Q: What does B3LYP-D4/C-PCM with no outer waters give for aqueous [PtCl2(OH)2]²⁻ (square planar, singlet)?
A: The bond distance d(O–H) for the H with the most positive atomic charge is 0.969 Å, the zero-point vibrational energy (ZPVE) is 73.2 kJ/mol and the number of atoms coordinated to Pt is 4.

Task: estimate the LAK ΔSCF on r2SCAN geometries result for an O atom (neighbours Ga at 1.92 Å (which has 4 O), Zn at 1.97 Å (4 O), Zn at 2.05 Å (4 O), Zn at 2.13 Å (3 O); 2.51 Å from the defect) at an O vacancy holding one H (charge -1; as H on metal; the missing O was bonded to 1 Ga and 3 Zn; nearest metals Ga at 1.6 Å, Zn at 1.8 Å, Zn at 2.1 Å, Zn at 2.7 Å and Ga at 3.2 Å) in amorphous ternary oxide containing gallium and zinc in a mole ratio of 1 to 5 (remark: not checked against measurements; a learned potential made the glass; metals trap two of the electrons, and in HSE06 such forms are almost never as stable as charge +1; without the cell's charged background, about 0.2 eV higher per unit of positive charge).
Answer: O 1s binding energy relative to the average for oxygen in the defect-free film 0.27 eV

Task: estimate the PW6B95-D3(BJ)//ωB97X-D3(BJ) result for an intermediate species in the vapor-phase ligand exchange of MoH(O)2Cl with AlH3 producing MoH2(O)2 and AlH2Cl (singlet, containing the reactant's Mo–Cl bond and the product's Mo–H bond but no other reacting bond) (remark: not checked against measurements).
Answer: enthalpy relative to the separated reactants at 298 K -167.6 kJ/mol

Q: What does DD-r2SCAN give for Zn on Si's site in 3C-SiC in F-43m (net spin 2 μB at charge 0 and 1 μB at charge -1)?
A: The E(0/-) - E_VBM is 0.95 eV and the E_CBM - E(0/-) is 1.65 eV.

Q: What does r2SCAN+rVV10 give for CF on a distorted clean cubic TaN(100) surface (molecular adsorption, coverage 0.65 nm⁻²) (remark: this method missed its lab check; distant slab atoms move, so it may depend on the cell's size; the thin slab distorts; the surface is metastable, as it has a lower form; at best metastable, as a reacted form is lower in r2SCAN+rVV10)?
A: The E_ads (negative for stable adsorption) is -4.03 eV.

Q: What does r2SCAN meta-GGA give for an extra Nb atom in amorphous InGaZnO4 (charge +5, mean over cells) (remark: a learned potential made the glass)?
A: The atoms-in-molecules charge of Nb in the pre-migration state is 2.86 e, the total magnetization at the starting point of the migration path is 0.0 Bohr magnetons, the distance between Nb and the closest neighboring atom in the initial configuration for migration is 1.84 Å and the deformation energy of the glass, initial site of the hop is 9.82 eV.

Q: What does BEEF-vdW on rev-vdW-DF2 geometries give for an ordered monolayer of the phosphonic acid C6H7O3P (R-PO(OH)2 → RPO3H* + H*, R = phenyl, H* on a surface anion) on bare GaN(10-10) (remark: this kind of calculation missed its lab check; at one density or more, protons moved, so the layer isn't quite the equation's product)?
A: The optimal packing density among 2.43, 3.04 and 4.06 (lowest energy per molecule) is 3.04 molecules/nm².

Task: estimate the r2SCAN+rVV10//rev-vdW-DF2 result for the reaction Rh(acac)(cod)* + O* → Rh(acac)* + cyclo[CH(O)CH2CH2CHCHCH2CH2CH]* on Rh(211) (acac: acetylacetonate, cod: 1,5-cyclooctadiene) (remark: the same calculation in rev-vdW-DF2 missed its lab check; the barrier may be far too high, as the path may not begin at the reactant's lowest pose; only an estimate, as no saddle converged; the slab's lower magnetic state isn't used).
Answer: activation barrier from reactants adsorbed at infinite separation 2.12 eV

Q: What does rev-vdW-DF2 give for the reaction Sc(Me-amd)Cp2(g) + 25/4 [AlH(CH3)2]2(g) → Al3Sc(s) + 2 AlCp(g) + 15/2 Al(CH3)3(g) + C2H4(g) + 2 HCN(g) + 13/2 H2(g) + 5/2 CH4(g) (Me-amd: N,N'-dimethylacetamidinate) (remark: this method missed its lab check, putting depositions too far uphill)?
A: The ΔE_elec of reaction is 10.22 eV, the ΔG_rxn (200 °C, each gas at 1 bar) is -0.08 eV, the ΔG_rxn (300 °C, each gas at 1 bar) is -2.02 eV and the ΔG_rxn (400 °C, each gas at 1 bar) is -3.96 eV.

Task: estimate the r2SCAN meta-GGA result for an O vacancy near the interface of SiO2 on Si3N4 (model 2) (layer: amorphous SiO2, distance from interface 1: 5.4 Å, bonded atoms: 2 Si, Fermi level: VBM of a-Si3N4, reference: O2 molecules) (remark: one site in one model; not checked against measurements).
Answer: E_f (q = 0) 5.39 eV

Q: What does DD-PBE0 on HSE06 geometries give for the Y–Cl complex (Y_Al–Cl_O) in alpha-Al2O3 in R-3c (charge +2, spin 1/2, about C1 symmetry, nucleus: Y with 9 O at 2.07 to 3.01 Å and 1 Cl at 2.55 Å, part of the defect, 4.1 Å from the atom with the most spin)?
A: The spin density integrated over the atom's Voronoi cell is 0.008 electrons.

Task: estimate the LAK on r2SCAN geometries result for an O atom (bonded to 2 In and 1 Ga; 3.70 Å from the defect) at interstitial H (charge -1; as a hydroxyl; nearest metals Ga at 2.5 Å, In at 2.6 Å, Zn at 2.6 Å, Zn at 3.0 Å and In at 3.1 Å) in non-crystalline In–Ga–Zn oxide with [In]:[Ga]:[Zn] = 3:2:1 (remark: such values missed their lab check; a learned potential made the glass; it may ionize in a larger cell; metals trap two of the electrons, and in HSE06 such forms are almost never as stable as charge +1; includes a lasting rearrangement of the glass).
Answer: nuclear quadrupole coupling constant C_Q of ¹⁷O 4.45 MHz

Task: estimate the DFT-LDA result for Ce-doped rutile TiO2 (1 Ce replacing Ti in 16 formula units) (stress-free, space group Fmm2, the ideal rutile cell's axes a ≤ b, single domain at 0 K and fixed strain) (remark: the same calculation in r2SCAN+rVV10 missed its lab check; the rutile cell can't hold a distortion that may lower it; functionals disagree on how polar it is; the cell is polar, so this may be a frozen ferroelectric's response; its symmetry isn't settled; undoped rutile TiO2 comes out much too soft).
Answer: ΔD/(ε0 ΔE) along b between E = ±1 MV/cm 230, polarization change ΔP along b under a field of 1 MV/cm applied in the stiffer sense 19.66 μC/cm², ESD at 1 MV/cm along b (stiffer bias polarity) 6.84 J/cm³, b-axis polarization induced by a 1 MV/cm field of the softer polarity 20.97 μC/cm² and energy storage density at 1 MV/cm along b, in the softer direction 7.35 J/cm³

Q: What does optB88-vdW on rev-vdW-DF2 geometries give for an ordered monolayer of the thiol C4H10S (R-SH → RS* + ½ H2, R = butyl) on bare CoSi2(111), ending in a Si-Co-Si trilayer (remark: not checked against measurements; a small difference, which magnifies errors)?
A: The reaction energy ΔEr per molecule inserted into the monolayer (from 3.28 to 4.10 molecules/nm², negative if downhill) is -1.2 eV and the reaction energy ΔEr per molecule inserted into the monolayer (from 4.10 to 5.47 molecules/nm², negative if downhill) is 0.0 eV.

Q: What does r2SCAN on HSE06 geometries give for substitutional Pt on the Sn site (Pt_Sn) in cassiterite (O2Sn) (charge +1, spin 1/2, about D2h symmetry, nucleus: Sn with 6 O at 2.06 to 2.07 Å, 5.87 Å from the atom with the most spin, mean of 4 alike) (remark: the isotropic part lacks core polarization)?
A: The isotropic component of the tin-119 hyperfine tensor is 3.38 MHz and the ¹¹⁹Sn dipolar hyperfine coupling T (A∥ = a_iso + 2T) is -0.05 MHz.

Task: estimate the PBE0-D3(BJ)//ωB97X-D3(BJ) result for the gas-phase ligand exchange RuF5 + SiH(CH3)3 → RuHF4 + SiF(CH3)3 (remark: not checked against measurements).
Answer: enthalpic barrier on the quartet potential energy surface at 298 K with respect to infinitely separated reactants -96.8 kJ/mol

Q: What does LAK on r2SCAN geometries give for an O atom (bonded to 2 In and 2 Zn; 2.47 Å from the defect) at an O vacancy with one H 2.6 Å away (charge -1; as H on metal; the missing O was bonded to 1 In, 1 Ga and 2 Zn; the metals nearest to the vacant site are Ga at 1.6 Å, In at 1.7 Å, Zn at 2.2 Å, Zn at 2.3 Å and Zn at 3.6 Å) in amorphous In-Ga-Zn oxide (In:Ga:Zn = 2:1:1) (remark: such values missed their lab check; a learned potential made the glass; metals trap two of the electrons, and in HSE06 such forms are almost never as stable as charge +1)?
A: The nuclear quadrupole coupling constant C_Q of ¹⁷O is 1.67 MHz.

Q: What does optB88-vdW//rev-vdW-DF2 give for the reaction Ru(Me-amd)2(CO)2* → Ru(Me-amd)2(CO)* + CO* on Ru(10-15) precovered with 5.9 Si per nm² (1.69 nm² cell, Me-amd: N,N'-dimethylacetamidinate) (remark: the same calculation in rev-vdW-DF2 missed its lab check on clean surfaces' barriers; an adsorbed state may be short-lived; no saddle, as the path falls straight to the products)?
A: The energy of the highest point on the proposed path relative to the adsorbed reactant is 0.04 eV.

Task: estimate the DFT (PBEsol) result for the band of the O-H stretch of weakly hydrogen-bonded OH bonded to Si (the higher in wavenumber of 2 such; 2 modes per cell) at the reacting site before the step Hf-O-H* + ZrCl4 → Hf-O-ZrCl3* + HCl (earlier: HfCl4 binds at O-H and loses Cl as HCl, then H2O replaces the grafted group's Cl with OH, releasing HCl (three times)) on hydroxylated α-cristobalite SiO2(101) (single silanols, 4.9 OH/nm²) (cell area 1.6 nm²).
Answer: average length of the stretching bonds 0.978 Å

Task: estimate the RPBE result for Ag3Sn in Pmmn (D0a structure, axes b < c < a, in shear on (010) along [100], other stresses relaxed).
Answer: true (Cauchy) shear stress when sheared by 1.4% 0.35 GPa, true (Cauchy) shear stress when sheared by 3.5% 0.87 GPa, true (Cauchy) shear stress when sheared by 7% 1.56 GPa, true (Cauchy) shear stress when sheared by 8.8% 1.79 GPa, true (Cauchy) shear stress when sheared by 9.6% 1.88 GPa and true (Cauchy) shear stress when sheared by 10.5% 1.91 GPa

Q: What does binary-encounter-Bethe (BEB) theory on G0W0 levels//ωB97X-D3(BJ) give for gaseous MgMeCl (name: chloro(methyl)magnesium) (remark: not checked against measurements)?
A: The total ionisation cross section σ_ion for 12 eV electrons is 0.450 Å², the total ionisation cross section σ_ion for 15 eV electrons is 2.01 Å², the total ionisation cross section σ_ion for 20 eV electrons is 4.55 Å², the total ionisation cross section σ_ion for 30 eV electrons is 7.63 Å², the total ionisation cross section σ_ion for 50 eV electrons is 9.67 Å² and the total ionisation cross section σ_ion for 70 eV electrons is 9.80 Å².

Task: estimate the ωB97X-D3(BJ) result for Al(C2H5)3 + CF3 → Al(CH3CH)(C2H5)2 + CHF3 (abstraction, gas phase).
Answer: r(C–H) of the reacting bond in the first reactant 1.11 Å, Mayer bond order of the reacting C-H bond in the first reactant 0.90, Hirshfeld charge of Al in the first reactant 0.57 e and Hirshfeld partial charge on C at the reaction center of the first reactant -0.26 e

Task: estimate the DFT (PBEsol) result for B atoms dispersed at random in the lattice interstices of tetragonal Al2Cu in I4/mcm (concentration of 11.9 per 100 host sites) (remark: the interstitials may not be on their most stable site).
Answer: minimum interatomic distance r_min for B-B pairs 3.00 Å, d_min(B–Cu) 2.07 Å, d_min(B–Al) 2.04 Å, minimum interatomic distance r_min for Cu-Cu pairs 2.35 Å, d_min(Cu–Al) 2.36 Å and minimum interatomic distance r_min for Al-Al pairs 2.49 Å

Q: What does PBEsol on rescaled r2SCAN geometries give for a free-standing wire, 0.43 nm across and running along [111], of cubic HfN in Fm-3m (longitudinal transport at 300 K, one 10-atom Hf5N5 unit per period) (remark: not checked against measurements; gapped, so only thermal carriers conduct and the value is very unsure)?
A: The G_ball is 0.0084 G₀, the area-normalized ballistic conductance is 0.0045 ×10¹⁵ S/m², the ballistic conductance per unit area normalised by its bulk value is 0.0037 and the (σ/τ)/(σ/τ)_bulk at equal constant τ is 0.0002.